DFT results

We ran r2SCAN+rVV10 on a (110)-oriented surface of ordered Zr0.5Ti0.5O2 in I4_1md (4.7 Å film) and found that its electron affinity (EA) is 3.78 eV.

We ran r2SCAN+D3(BJ) on Ag5In4 in P-1 and found that its mean atomic volume is 19.6 Å³ per atom.